Simulation summary

| Compound | Space group | Functional | Shear modulus [GPa] | Young's modulus [GPa] |
|---|---|---|---|---|
| PdTl2 | I4/mcm | r2SCAN | 18 | 49 |